[rev-vdW-DF2//r2SCAN+rVV10] OH-terminated α-cristobalite SiO₂(101), 4.9 single SiOH/nm², reaction O-MoCl4* + H2O + H2O → O-MoCl3(OH)* + HCl + H2O (co-reactant's ligand exchange; following O-H* + MoCl5 → O-MoCl4* + HCl; the grafted Mo is bonded to one O of the surface), periodic surface cell, 1.63 nm² (remark: r2SCAN+rVV10 missed its lab check on barriers; the saddle may be that of another motion): barrier height with respect to an intermediate = 0.86 eV, transition-state energy relative to the separated reactants = -0.62 eV, activation energy of the reverse reaction starting from an intermediate = 0.48 eV, overall energy barrier including desorption (largest rise from any state to a later one) = 1.59 eV
[PBE0-D3(BJ)//ωB97X-D3(BJ)] gas-phase dissociation Si(NMe2)2(OMe) → Si(NMe2)(OMe) + NMe2 (remark: not checked against measurements): bond dissociation energy at 0 K = 1.91 eV